Formula & Symmetry & Case & Theory & Remark & Result \\
\hline
SrMgIn$_2$ & Fm$\bar{3}$m & - & DFT (r2SCAN) & - & lattice parameter along the a axis 7.613 angstrom; density 5.141 g/cm^3; mean nearest-neighbour (NN) spacing 3.297 angstrom \\
Ba$_2$LaTaO$_6$ & C2/m & under 2.5 GPa & DFT-PBEsol & - & average volume per atom 15.6 A^3/atom \\
Ra2ZnSO6 & Fm-3m & - & DFT (r2SCAN) & - & E$_f$ -1.76 eV/atom \\
BaLa$_2$SnO$_6$ & R3 & - & r²SCAN+rVV10 & - & E$_f$ -3.00 eV/atom \\
Fe$_2$Co$_3$Sn & P$\bar{3}$m1 & - & HSEsol & without LO-TO splitting & top zone-centre optical mode 294 cm⁻¹ \\
Ag$_2$ZrCl$_6$ & R$\bar{3}$ & - & r²SCAN+rVV10 & - & hole eff. mass (directional harmonic avg.) 2.184 m_0 \\
Sc$_3$HfAl$_2$Rh$_6$ & Immm & - & DFT-PBEsol & - & compression modulus 178 GPa \\
AcScWO6 & P312 & - & r²SCAN+D3(BJ) & without LO-TO splitting & top zone-centre optical mode 803 cm⁻¹ \\
BCl2CsO3Zn2 & R32 & - & SevenNet-0 (machine-learned potential) & - & E$_f$ -1.90 eV/atom \\
ordered GeSe$_{0.25}$Te$_{0.75}$ & Cmmm & - & DFT-PBEsol & - & shear modulus (VRH average) 44.25 GPa; isotropic Young's modulus in the Voigt–Reuss–Hill (VRH) scheme 105.8 GPa; Poisson's ratio ν$_H$ in the Hill approximation 0.196; isotropic aggregate V$_P$ 4.299 km s⁻¹; aggregate shear-wave velocity V$_S$ 2.644 km s⁻¹; Debye temperature from elastic constants 298.4 K \\
ScAu$_2$Zn & P4/mmm & - & MACE-MPA-0 (machine-learned potential) & - & shear modulus (VRH average) 28.91 GPa; isotropic Young's modulus in the Voigt–Reuss–Hill (VRH) scheme 78.84 GPa; elastic stiffness c11 125.4 GPa; elastic stiffness c12 87.19 GPa; elastic stiffness c13 85.35 GPa; elastic stiffness c33 105.5 GPa \\
SrCO3 & R3m & +1.5% uniaxial strain along [0001] & DFT-PBEsol & - & elastic strain energy 0.274 meV atom⁻¹; axial stress under uniaxial loading (tensile positive) 0.644 GPa \\
Fe$_5$Ga & Cmmm & +0.8% isotropic strain within the (001) plane & DFT (r2SCAN) & - & largest Ga–ligand distance in the first coordination shell 3.028 angstrom; ε$_⊥$ (normal to the (001) plane) -1.238 % \\
Al$_3$PSb$_2$ & I$\bar{4}$m2 & - & DFT-PBEsol & - & lowest ω$_{opt}$(Γ) (< 0 if imaginary) 57.86 cm⁻¹; lattice thermal conductivity at room temperature, averaged over x, y and z 22.79 W m⁻¹ K⁻¹; in-plane (⊥ c) lattice thermal conductivity at room temperature 25.48 W m⁻¹ K⁻¹; orientation-averaged phonon thermal conductivity at room temperature for isotopically pure material 23.11 W m⁻¹ K⁻¹ \\
LiTiRhPb & F$\bar{4}$3m & - & DFT (LDA) & - & shear modulus (VRH average) 50.94 GPa; isotropic Young's modulus in the Voigt–Reuss–Hill (VRH) scheme 136.4 GPa; elastic stiffness c11 183.6 GPa; elastic stiffness c12 119.2 GPa; elastic stiffness c44 69.30 GPa \\
InGaSTe$_2$ & Cc & -1% isotropic strain within the (001) plane & DFT (LDA) & - & calculated smallest valence-to-conduction band gap at the same k-point 1.005 eV \\
V$_4$Fe$_5$CoAl$_2$ & I4/mmm & - & AM05 & - & average DOS within approximately ±0.4 eV of the Fermi level 0.919 states/eV per atom; electron spin polarization in an energy window around E$_F$ 23.54 %; maximum local spin moment 1.257 μB \\
Cd4SO3 & P63mc & - & WC & - & average volume per atom 18.1 A^3/atom \\
KSnH & P2$_1$/m & - & vdW-DF-C09 & without LO-TO splitting & top zone-centre optical mode 1413 cm⁻¹ \\
Ag$_2$BiAsO$_6$ & C2 & under uniaxial strain of +1.2% in the [100] direction & PET-OMat-S (machine-learned potential) & - & lowest ω$_{opt}$(Γ) (< 0 if imaginary) 55.11 cm⁻¹ \\
In4AlGaN6 & Pm & +2% uniaxial strain along [100] & DFT (r2SCAN) & - & average volume per atom 14.0 A^3/atom \\
BaRaPb$_2$F$_8$ & P4/mmm & - & optB88-vdW & doubtful: it includes the strain energy of another functional's geometry & mixing enthalpy with respect to Pm$\bar{3}$m BaRa$_3$F$_8$ and Pm$\bar{3}$m BaPb$_3$F$_8$ 10.77 meV atom⁻¹ \\
rock-salt ZrC & Fm$\bar{3}$m & under uniaxial strain of +2% in the [111] direction & SG4 & - & average DOS within approximately ±0.2 eV of the Fermi level 0.154 states/eV per atom; Fermi velocity averaged over the Fermi surface 5.323 10⁵ m/s; elastic strain energy 6.013 meV atom⁻¹; axial stress under uniaxial loading (tensile positive) 7.738 GPa \\
K$_2$GaAlO$_4$ & P2/m & - & hybrid DFT (HSE06) & without LO-TO splitting & top zone-centre optical mode 598 cm⁻¹ \\